DFT results

r2SCAN on r2SCAN+rVV10 geometries predicts that a surface Ti atom (bonded to H and 7 Si, and to C and Al of the adsorbate; 0.1 Å above the adsorbate-free surface's top heavy atom) beside intact adsorbed AlMe2(OiPr) on pristine C54 TiSi2(001) (coverage 0.64 × 10¹⁴ cm⁻²) (remark: the thin slab distorts; the surface is metastable, as it has a lower form; a bond of the surface opens) has a Bader charge of Ti (ground state) of 1.26 e and a Bader charge of Ti (with the core hole, counting its charge) of 0.86 e.

r2SCAN on r2SCAN+rVV10 geometries predicts that a surface Ti atom (bonded to 5 N, and to O of the adsorbate; 0.1 Å below the adsorbate-free surface's top heavy atom) beside intact adsorbed iPrOH on clean TiN(100) surface (coverage 0.86 × 10¹⁴ cm⁻²) has a Bader charge of Ti (ground state) of 1.87 e and a Bader charge of Ti (with the core hole, counting its charge) of 1.49 e.

DFT (r2SCAN) gives a Ti atom (bonded to 6 N at 1.74 to 2.55 Å; bonded to the added N; 0.3 Å outside the electrode's outer plane) at N on O's site (2.1 Å into the amorphous HfO2 from the electrode's outer plane) in a stack of TiN(001)/a-HfO2/TiN(001) MIM structure with 5.2 added oxygen atoms per nm² (remark: one small model of the interface; the stack has a lower, rebuilt form) a Bader charge of Ti (ground state) of 1.94 e.

r2SCAN+rVV10 predicts that a single Ti atom on unsupported monolayer hexagonal BN with one B vacancy at 2% equibiaxial tensile strain (in its adsorbed configuration) has a Bader charge of Ti of 1.58 e, a Hirshfeld moment of Ti of 0.95 μB, a net spin moment of 1 μB and a shortest Ti-N distance of 1.86 Å.

r2SCAN on r2SCAN+rVV10 geometries gives a Ti atom (in C9H21O3Ti; bonded to 3 O, and to 3 O of the surface) of the adsorbed product of the step O-H* + Ti(OiPr)4 → O-Ti(OiPr)3* + iPrOH on hydroxyl-terminated α-Al2O3(0001) at a bridging OH coverage of 15.3 nm⁻² (coverage 0.73 × 10¹⁴ cm⁻²) (remark: the product may have lower forms) a Bader charge of Ti (ground state) of 2.31 e, a Bader charge of Ti (with the core hole, counting its charge) of 2.08 e and an adsorbate's gain of Bader electrons with the core hole (which overstates the charge transfer) of 0.46.

r2SCAN on r2SCAN+rVV10 geometries predicts that a Ti atom (bonded to 4 Br, and to N of the surface) of intact adsorbed TiBr4 on NH2/NH-terminated β-Si3N4(0001) with 6.0 NH2 nm⁻² and 6.0 NH nm⁻² (coverage 0.67 × 10¹⁴ cm⁻²) (remark: less sure, as electrons probably drifted into a level that the hole pulls down) has a Bader charge of Ti (with the core hole, counting its charge) of 1.61 e and an adsorbate's gain of Bader electrons with the core hole (which overstates the charge transfer) of 0.62.